Calculations on the (11-20) surface of Au5Sn (space group R32) with r2SCAN meta-GGA yield a γ_surf of 0.63 J m-2.